DFT results

With r²SCAN, we obtain for Y$_6$ZnGe$_2$S$_{14}$ (No. 143) a bulk over shear modulus of 2.19, a longitudinal sound speed of 5.03 km/s, a transverse sound speed of 2.68 km/s, a mean sound speed of 3.00 km/s, a Debye temperature of 323 K and a minimum lattice thermal conductivity of 0.76 W/(m K).
With r²SCAN, we obtain for intermetallic SrPdIn$_2$Sn (No. 107) (remark: metallic, and in good metals electrons carry most of the heat) a bulk over shear modulus of 2.55, a longitudinal sound speed of 3.62 km/s, a transverse sound speed of 1.84 km/s, a mean sound speed of 2.06 km/s, a Debye temperature of 208 K and a minimum lattice thermal conductivity of 0.47 W/(m K).
Calculations on the titanium tin sulfide Ti$_3$Sn$_5$S$_{12}$ (No. 6) with r2SCAN+rVV10 yield a bulk over shear modulus of 1.65, a longitudinal sound speed of 3.88 km/s, a transverse sound speed of 2.25 km/s, a mean sound speed of 2.50 km/s, a Debye temperature of 265 K and a minimum lattice thermal conductivity of 0.59 W/(m K).
With r²SCAN, we obtain for EuRh2Si2 (I4/mmm) (remark: metallic, and in good metals electrons carry most of the heat) a bulk over shear modulus of 1.42, a longitudinal sound speed of 5.44 km/s, a transverse sound speed of 3.28 km/s, a mean sound speed of 3.62 km/s, a Debye temperature of 419 K and a minimum lattice thermal conductivity of 1.0 W/(m K).
With r²SCAN, we obtain for TiFe6Si6 (P6/mmm) (remark: metallic, and in good metals electrons carry most of the heat) a bulk over shear modulus of 1.40, a longitudinal sound speed of 7.59 km/s, a transverse sound speed of 4.59 km/s, a mean sound speed of 5.07 km/s, a Debye temperature of 655 K and a minimum lattice thermal conductivity of 1.8 W/(m K).
With r²SCAN, we obtain for Ag5Mg3F12 (P-62m) (remark: metallic, and in good metals electrons carry most of the heat) a bulk over shear modulus of 3.51, a longitudinal sound speed of 4.44 km/s, a transverse sound speed of 2.02 km/s, a mean sound speed of 2.27 km/s, a Debye temperature of 289 K and a minimum lattice thermal conductivity of 0.86 W/(m K).
With r²SCAN, we obtain for the nickel iridium antimonide Ni$_3$IrSb$_8$ (No. 10) (remark: metallic, and in good metals electrons carry most of the heat) a bulk over shear modulus of 2.01, a longitudinal sound speed of 4.45 km/s, a transverse sound speed of 2.43 km/s, a mean sound speed of 2.71 km/s, a Debye temperature of 290 K and a minimum lattice thermal conductivity of 0.67 W/(m K).
Calculations on intermetallic Fe$_3$Co$_3$Ni$_2$ (No. 71) with r²SCAN (remark: metallic, and in good metals electrons carry most of the heat) yield a bulk over shear modulus of 2.25, a longitudinal sound speed of 6.11 km/s, a transverse sound speed of 3.23 km/s, a mean sound speed of 3.61 km/s, a Debye temperature of 480 K and a minimum lattice thermal conductivity of 1.4 W/(m K).